Task: estimate the r2SCAN with a full core hole result for the O atom (of those within 4 Å) whose 1s level changes most at an O vacancy (charge 0) in amorphous Ga-Zn-O with Ga:Zn = 1:1 (remark: such values missed their lab check; a learned potential made the glass; some sites include a lasting rearrangement of the glass).
Answer: site-to-site scatter of the normalized first moment of the O K-edge absorption spectrum (1σ, 32 sites) 0.19 eV, spectral centroid E_c of the O K-edge absorption over 528–548 eV at 1 eV broadening, calibrated using the measured ZnO peak and averaged over the 10 sites with 2 Ga + 1 Zn coordination 538.66 eV, spectral centroid E_c of the O K-edge absorption over 528–548 eV at 1 eV broadening, calibrated using the measured ZnO peak and averaged over the 6 sites with 2 Ga + 2 Zn coordination 538.84 eV, normalized first moment of the O K-edge absorption spectrum over 528–548 eV (1 eV broadening, calibrated to the measured ZnO peak, 4-site average for O bound to 3 Ga) 538.79 eV, spectral centroid E_c of the O K-edge absorption over 528–548 eV at 1 eV broadening, calibrated using the measured ZnO peak and averaged over the 6 sites with 1 Ga + 2 Zn coordination 538.72 eV and spectral centroid E_c of the O K-edge absorption over 528–548 eV at 1 eV broadening, calibrated using the measured ZnO peak and averaged over the 5 sites with 1 Ga + 3 Zn coordination 538.61 eV